DFT results

Task: estimate the r²SCAN-D4/SMD//B3LYP-D4 result for the Si–N bond-breaking reaction between HF and SiF3-N(SiH3)2 (silicon nitride in the cluster approximation) under aqueous conditions (3 further explicit waters, etchant at 1 mol/L, associative path) (remark: this method missed its lab check; ωB97M-V's Si-N barriers are far below those from measured etch rates).
Answer: Δ‡G at 25 °C (greatest increase from the reactants or any preceding local minimum) 30.6 kJ mol⁻¹ and lg(k/s⁻¹) per bond from Eyring theory at 25 °C and c(etchant) = 1 mol/L 7.4

Task: estimate the transition-state theory on r²SCAN+rVV10 result for the reaction Si-H* + HfCp(NMe2)3 → Si-NMe2* + HfH(C5H5)(NMe2)2 (HfCp(NMe2)3 = (cyclopentadienyl)tris(dimethylamido)hafnium) on H-passivated Si(100)-2×1 with each dimer atom bonded to one H (1.18 nm² cell, gas at 10 Pa) (remark: this method missed its lab check on sticking probabilities; a lower path may exist; with estimated vibrations).
Answer: log₁₀ of the net reaction rate per surface site (s⁻¹) at 150 °C, side reactions ignored -9.1, log₁₀ of the net reaction rate per surface site (s⁻¹) at 250 °C, side reactions ignored -7.8, log₁₀ of the net reaction rate per surface site (s⁻¹) at 350 °C, side reactions ignored -6.9 and log₁₀ of the net reaction rate per surface site (s⁻¹) at 450 °C, side reactions ignored -6.2

Q: What does r²SCAN+rVV10 give for an O atom (bonded to C, and to Ir of the surface) of intact adsorbed COS on clean (111) surface of iridium (coverage 0.98 per nm²) (remark: at best metastable, as a reacted form is lower)?
A: The interatomic distance between bonded O and C atoms is 1.22 Å, the O(adsorbate)-Ir(surface) bond distance is 2.26 Å and the z coordinate relative to the highest non-hydrogen atom of the slab without adsorbate is 2.2 Å.

Q: What does PBE0-D3(BJ) give for the gas-phase reaction TaF4(NEtMe) → TaF4(NHMe) + C2H4 (remark: not checked against measurements)?
A: The ΔH_rxn at 298 K is 90.5 kJ mol⁻¹ and the reaction entropy at 298 K and 1 bar is 157 J/(mol K).

Task: estimate the PBEsol on HSE06 geometries result for the O_i defect in w-aluminum nitride (charge -1, spin 1/2, about Cs symmetry, nucleus: Al with 4 N at 1.77 to 1.91 Å, 1.77 Å from the atom with the most spin) (remark: this charge is never the stable one; the sign means little, as η is near 1).
Answer: aluminum-27 nuclear quadrupole coupling eQV_zz/h 8.52 MHz

Task: estimate the transition-state theory on rev-vdW-DF2//r²SCAN+rVV10 result for the reaction HfCl4 → HfCl3* + Cl* at a full inhibitor layer of benzotriazole (bound by benzotriazole → C6H5N3*; 2.0 per nm²) on bare tungsten(110) (1.48 nm² cell, gas at 10 Pa) (remark: not checked against measurements; the product can fall back, so it assumes a further step that takes 1 s; with estimated vibrations).
Answer: log₁₀ of the net reaction rate per surface site (s⁻¹) at 150 °C, side reactions ignored 4.1, log₁₀ of the net reaction rate per surface site (s⁻¹) at 250 °C, side reactions ignored 1.5 and log₁₀ of the net reaction rate per surface site (s⁻¹) at 350 °C, side reactions ignored -0.9

Q: What does RPBE//r²SCAN+rVV10 give for the etch step *HfF5 + *O + HF(g) + HF(g) → *HfF5-F + *O-H + HF(g) (HF splitting its H-F bond over HfF5 and O, with a second HF as the proton's relay) on fluorinated monoclinic HfO2(-111), with 18.3 F per nm² (1.31 nm² cell) (remark: not checked against measurements; other bonds change too; the product isn't quite the equation's; the surface is metastable, as it has a lower form)?
A: The ΔE_rxn (separated reactants → separated products) is 0.88 eV, the energy of reaction from the isolated reactants to the adsorbed products, without desorption is 0.86 eV and the desorption energy of the gaseous reaction product is 0.02 eV.

Task: estimate the r²SCAN+rVV10 result for the reaction Si-N + NH3 → Si-NH2 + H-N of one molecule with one Si-N bond in a-Si2N2O (at one 1.72 Å bond picked as typical, with the attacked Si bonded to 4 N, and the leaving N to 3 Si at angles of 118° and 128° to the bond, at the transition state) (remark: a learned potential made the glass; the attacked bond doesn't fully break).
Answer: imaginary vibrational frequency with the remaining glass atoms frozen 984 cm-1, separation between the Si under attack and the departing N 1.89 Å, separation between the Si under attack and the incoming molecule's N 1.88 Å, distance between the attacking molecule's nitrogen and the transferring hydrogen 1.48 Å and distance between the leaving-group nitrogen and the transferring hydrogen 1.19 Å

Task: estimate the r²SCAN+rVV10 result for the reaction Si-H + NH3 → Si-NH2 + H2 of one molecule with one Si-H bond in Si46N32C26H28 model of a-SiCN:H at 21 at% H (at one 1.49 Å bond picked for a low transition state, with the attacked Si bonded to 1 H and 3 C, and the leaving H to 1 Si) (remark: the glass is a bond-switching model; this glass's gap and easiest reactions may be those of defects).
Answer: zero-point contribution to the precursor-state energy (referenced to the gas-phase molecule and pristine glass) 0.08 eV and zero-point contribution to the reaction energy (referenced to the isolated molecule and the empty glass, by-product in the gas phase) -0.18 eV

Task: estimate the HSE result for O-deficient site (V_O) with added N close to the a-HfO2/a-InGa3Zn2O8 interface (0.2 Å into the amorphous HfO2 from interface 1) (remark: one site in one model; includes a wider rearrangement of the stack; a lower structure may be missing; the passivant doesn't stay bonded at the defect; not checked against measurements).
Answer: reaction energy of passivation with N2 as the atomic reservoir, E_F at midgap of amorphous InGa3Zn2O8 (negative if exothermic) 0.08 eV and passivation reaction energy at the midgap Fermi level of amorphous InGa3Zn2O8, NH3 consumed and 3/2 H2 formed (negative if exothermic) 1.19 eV

Q: What does r²SCAN+rVV10 give for CF3 adsorbed on the clean C54 TiSi2(001) surface (coverage 0.64 per nm², intact) (remark: the thin slab distorts; the surface is metastable, as it has a lower form)?
A: The shortest F-Ti bond length between adsorbate and surface is 2.24 Å, the shortest C-Si bond length between adsorbate and surface is 1.98 Å and the largest change in C-F bond length on adsorption is 0.138 Å.

Task: estimate the transition-state theory on HSE06-D3(BJ)//r²SCAN+rVV10 result for the etch step CF3I(g) → CF3 (on 1 O) + I (on 2 Zn) (CF3I breaking its C-I bond) on clean amorphous InGaZnO4 surface (1.16 nm² cell) (remark: not checked against measurements; one patch of a glass that a learned potential made).
Answer: log10 of the elementary-step rate per free surface site in s⁻¹ from the gas at p = 1 Torr and T = 250 °C -6.8, log10 of the elementary-step rate per free surface site in s⁻¹ from the gas at p = 1 Torr and T = 600 °C -3.4, base-10 logarithm of the first-order rate constant in s⁻¹ for reaction of the adsorbed reactant at 25 °C -17.8, base-10 logarithm of the first-order rate constant in s⁻¹ for reaction of the adsorbed reactant at 250 °C -4.7 and base-10 logarithm of the first-order rate constant in s⁻¹ for reaction of the adsorbed reactant at 600 °C 2.2